DFT results

formula; symmetry; system; functional; remark; result
ZrGe (zirconium monogermanide); #63; (010) slab, 5.0 Å thick film; GGA-PBEsol; -; work function 3.5 eV
2H-ScCuO2; #194; Cr_Sc, with 25% chromium; HSE; -; "lattice constant a 3.168 Å; lattice constant c 11.35 Å; mean distance from the doped site to its 6 nearest neighbours 2.045 Å; change in volume per atom -3.526 %"
CdAlAsSe; R3m; (11-20) surface, 8.2 Å film; HSE; -; surface energy 0.5 J/m²
intermetallic FePt4; #87; -; MACE-MPA-0 (machine-learned potential); -; bulk modulus 242 GPa
intermetallic TaMo3; #123; -; HSE; -; density of states within about 0.4 eV of the Fermi level 0.404 states/eV per atom
Hf8FeCoZn2; I4/mmm; -; PBEsol+DMFT; -; "largest lasting moment of a d shell in the paramagnet 0.551 μB; largest instantaneous moment of a d shell 1.722 μB; mass enhancement of the quasiparticles 1.516"
W3MoS4Te4; #8; isolated sheet, 1-layer; HISS; -; theoretical smallest direct gap 1.854 eV
intermetallic Rh2ZnIn5; #84; (001) slab, 3.6 Å thick film; r²SCAN; -; surface energy 1.3 J/m²
intermetallic PdAgZnIn; #216; Al_Zn, 1/8 substitution; MACE-MPA-0 (machine-learned potential); -; substitution energy -0.2 eV
Nb5Ru6Pt; Immm; (001) surface, 12.7 Å film; HSE; doubtful: it includes the strain energy of another functional's geometry; surface energy 2.8 J/m²
cesium cobalt phosphide (CsCo2P2); #139; -; PBEsol+DMFT; -; "largest lasting moment of a d shell in the paramagnet 0.080 μB; largest instantaneous moment of a d shell 1.391 μB; mass enhancement of the quasiparticles 1.216"
Cs5HBr4; Fmmm; S substituting for Br (site 2 of 2), 1 in 12; HSE; doubtful: the cells may differ in a second way, such as a distortion that only some of them made, so their differences needn't come from the stated change; "theoretical widest gap near the Fermi level 2.842 eV; theoretical gap between filled and empty levels 0.000 eV"
AgCuS; Cmcm; P substituting for S, 1 in 8; HSE; doubtful: it includes the strain energy of another functional's geometry; substitution energy 1.3 eV
intermetallic Nb12Pd3In; #47; neutral V_Nb (site 5 of 5), 32-atom simulation cell, with respect to the elemental phases; GGA-PBEsol; -; formation energy 2.4 eV
kapellasite (H6Cu3ZnO6Cl2); -; neutral Zn_Cu, 36-atom supercell; r²SCAN; -; "mean outward shift of the defect site's first shell of neighbours 0.070 Å; largest shift of a host atom 0.179 Å"
L12 Pt3In; -; Ag_Pt, 1/24 substitution; GGA-PBEsol; -; density of states within about 0.4 eV of the Fermi level 0.663 states/eV per atom
CdGe2O5; P-1; (100) surface, 9.7 Å film; r2SCAN+D3(BJ)-ATM; -; ionization potential 7.1 eV
Ta6GaSb; Pm-3; neutral Sb-on-Ta antisite, 32-atom cell, from the pure elements; OFR2; doubtful: it includes the strain energy of another functional's geometry; formation energy 0.8 eV
intermetallic CoPtZn2; #225; -; GGA-PBEsol; -; formation energy -0.3 eV per atom
yttrium cobalt aluminum carbide (YCo2AlC); #63; (100) slab, 7.6 Å thick film; r²SCAN; -; work function 4.2 eV
LiSrZnF6; P312; -; SOGGA11; -; density of states within about 0.4 eV of the Fermi level 0.661 states/eV per atom
barium palladium tin antimonide (BaPd2SnSb); #11; (010) slab, 4.7 Å thick film; r²SCAN; -; surface energy 0.7 J/m²
zirconium iridium phosphide (ZrIrP); #157; Ru_Ir, 1/9 substitution; r²SCAN; -; density of states within about 0.4 eV of the Fermi level 0.488 states/eV per atom
L12 CrPt3; -; Al_Cr, 1/8 substitution; HSE; -; "density of states within about 0.4 eV of the Fermi level 0.735 states/eV per atom; spin polarisation near the Fermi level 35.32 %; net spin moment of the cell 20.02 μB; largest spin moment on one atom 3.434 μB"